Within r2SCAN, a titanium atom occupying a europium lattice site in EuBi2O4Br (P4/mmm, No. 123) (sublattice concentration 1/4) is found to have a density of states within about 0.4 eV of the Fermi level of 0.155 states/eV per atom, a spin polarisation near the Fermi level of 90.79 %, a net spin moment of the cell of 18.98 μB and a largest spin moment on one atom of 6.291 μB. A neutral Pt-on-Si antisite in ScPt5Si (P4/mmm) (28-atom cell, from the pure elements) was studied in MACE-MPA-0 (machine-learned potential), where its formation energy equals 3.47 eV. Within WC, NbAg3 (Fm-3m, No. 225) is found to have a density of states within about 0.4 eV of the Fermi level of 0.516 states/eV per atom and an energy of mixing from Nb and Ag in the Im-3m structure of 289.2 meV/atom. Within r2SCAN, K2TlBr3 (Immm, No. 71) is found to have a volume of 36.5 Å³/atom.